DFT-r2SCAN run on Pd at the Σ19 (116)[1-10] symmetric tilt grain boundary in bcc Mo, one solute atom per 0.61 nm² (remark: not checked against measurements) finished: free-surface segregation energy from a substitutional site in bulk Mo (negative if bound) (solute at its most stable site on either fracture surface) = -2.25 eV
PBEsol on r²SCAN geometries run on trigonal Al₃Ni₂ (space group P3̄m1), vacancy-mediated migration of Pd, occupying the Al lattice site, associated with a missing Al atom (remark: not checked against measurements; activation energies built on it missed their lab check) finished: migration barrier (within the (001) plane) = 1.41 eV, upper bound on the migration barrier (in all three dimensions) = 2.03 eV, top of the highest hop in which the guest moves (above the lowest guest-vacancy pair) = 1.41 eV